First-principles data

iron monoselenide (FeSe), isolated sheet
functional: MACE-MPA-0 (machine-learned potential)
remark: without LO-TO splitting
maximum zone-center phonon frequency (no LO-TO splitting): 278 cm^-1